Computed values

Compound; System; Method; Remark; Result
polar orthorhombic (Pca2_1) HfO2, Al on 3.12% of cation sites, Gd on 3.12% of cation sites, compensating O vacancies on 1.56% of O sites; stress-free, single Hf30AlGdO63 special quasirandom structure, collective polarization reversal through the Pbcm intermediate with oxygen crossing the cation planes; r²SCAN+rVV10; 4f levels left out; "transition-state volume per cation 32.56 Å^3; calculated E_gap (at the transition state) 4.14 eV"
polar Pca2₁ ZrO2 containing Bi on 18.8% of cation sites together with compensating O-site vacancies on 4.69% of O sites; no applied stress, one SQS realization with cell contents Zr26Bi6O61; r²SCAN+rVV10; a more distorted form of the stress-free polar phase is lower; "volume per cation site 35.53 Å^3; average anion off-centring along the polar direction, relative to the fluorite sites 0.248 Å"
polar orthorhombic (Pca21) Hf0.5Zr0.5O2 with La on 3.12% of the cation sites, Al on 3.12% of the cation sites and compensating vacancies on 1.56% of the O sites; stress-free, one quasi-random Hf15Zr15LaAlO63 cell, uniform polarization reversal through the tetragonal structure; r²SCAN+rVV10; the tetragonal structure is distorted; "transition-state volume per cation 33.85 Å^3; calculated E_gap (at the transition state) 4.16 eV"
wurtzite-type AlN with calcium substituted on 8.33% and silicon on 8.33% of the cation sites; (0001) film, equibiaxial strain +1%, one SQS realization (Al40Ca4Si4N48), lowest unconstrained path found for polarization switching in 48 f.u.; r²SCAN+rVV10; -; "transition-state volume per cation 21.99 Å^3; c/a ratio at the transition state 1.591; calculated E_gap (at the transition state) 3.31 eV"
tetragonal (P42/nmc) Hf0.5Zr0.5O2:Gd with Gd at a cation-site fraction of 6.25% and compensating V_O at an O-site fraction of 1.56%; on a (111) polar-phase template at -3% epitaxial strain, in its own energetically favored orientation, one Hf15Zr15Gd2O63 quasirandom configuration; r²SCAN+rVV10; the tetragonal cell is distorted, and is tetragonal only on average; "volume per cation site 33.87 Å^3; in-plane film stress, averaged over the two in-plane directions (tensile > 0) -2.5 GPa"
wurtzite AlN doped with 41.7% Sc on the cation sites; (0001) epitaxial film, biaxial strain of +1%, alloy modelled by one Al28Sc20N48 SQS, spatially uniform P reversal passing through hexagonal BN-like layers; r²SCAN+rVV10; -; "transition-state volume per cation 21.48 Å^3; c/a ratio at the transition state 1.330; calculated E_gap (at the transition state) 1.54 eV"
non-polar orthorhombic (Pbcn) HfO2 with W on 12.5% of the cation sites and compensating vacancies on 6.25% of the cation sites; stress-free, one quasi-random Hf26W4O64 cell; r²SCAN+rVV10; -; volume per cation site 36.03 Å^3
polar orthorhombic (Pca21) ZrO2 with Yb on 6.25% of the cation sites and compensating vacancies on 1.56% of the O sites; stress-free, one quasi-random Zr30Yb2O63 cell; r²SCAN+rVV10; -; "volume per cation site 34.17 Å^3; average anion off-centring along the polar direction, relative to the fluorite sites 0.270 Å"
polar Pca2₁ ZrO2 containing Gd on 6.25% of cation sites together with compensating O-site vacancies on 1.56% of O sites; (111) film, equibiaxial strain 0%, one SQS realization (Zr30Gd2O63), lowest unconstrained path found for polarization switching in 32 f.u.; r²SCAN+rVV10; 4f levels left out; "transition-state volume per cation 34.36 Å^3; calculated E_gap (at the transition state) 4.31 eV"
layered hexagonal (held flat) Al0.83Sc0.17N with Ga on 50% of the cation sites; stress-free, one quasi-random Ga24Al16Sc8N48 cell; r²SCAN+rVV10; -; "volume per cation site 21.87 Å^3; c/a axial ratio 1.318"
antipolar orthorhombic (Pbca) ZrO2 doped with 37.5 cat.% Ti; no applied stress, one SQS realization with cell contents Zr20Ti12O64; r²SCAN+rVV10; -; volume per cation site 31.41 Å^3
planar-constrained hexagonal h-AlN with 12.5% of the cations replaced by Ca and 12.5% by Hf; no applied stress, one SQS realization with cell contents Al36Ca6Hf6N48; r²SCAN+rVV10; -; "volume per cation site 22.10 Å^3; c/a axial ratio 1.269"